Calculated properties

formula; space group; case; functional; result
elemental ruthenium; No. 194; W_Ru-H_i pair, supercell of 96 sites, pair distance 4.51 Å, 1 shared host neighbour, H with 6 neighbouring Ru; r2SCAN; "change in the relaxation volume on pairing 0.0 Å³; largest displacement of a host atom 0.05 Å; Bader charge of W 0.88 e; shortest W-Ru distance 2.63 Å; displacement of W off the lattice site 0.01 Å; Bader charge of H -0.20 e"
Co; Fm-3m; Ti-Ti pair (Ti on Co's site), 108-site supercell, 4.29 Å apart, on lattice sites 4.30 Å apart, sharing 2 host neighbours, parallel moments; r2SCAN; "change in the relaxation volume on pairing 0.1 Å³; largest displacement of a host atom 0.07 Å; Bader charge of Ti 1.32 e; shortest Ti-Co distance 2.52 Å; displacement of Ti off the lattice site 0.01 Å"
ruthenium monoaluminide; No. 221; substitutional Mn-Mn pair on Al sites, CsCl-type, 108 sites, relaxed pair distance 4.23 Å, unrelaxed site spacing 4.22 Å, sharing 2 host nearest neighbours, antiparallel spins; r2SCAN; "change in the relaxation volume on pairing -0.1 Å³; largest displacement of a host atom 0.02 Å; Bader charge of Mn 0.71 e; shortest Mn-Ru distance 2.57 Å; displacement of Mn off the lattice site 0.00 Å"
metallic silver; No. 225; substitutional In-Ni pair (both on Ag sites), separated by 4.12 Å, their lattice sites by 4.11 Å, 4 host atoms adjacent to both, 108-site supercell; r2SCAN; "change in the relaxation volume on pairing 0.7 Å³; largest displacement of a host atom 0.07 Å; Bader charge of In 0.48 e; shortest In-Ag distance 2.92 Å; displacement of In off the lattice site 0.01 Å; Bader charge of Ni 0.06 e"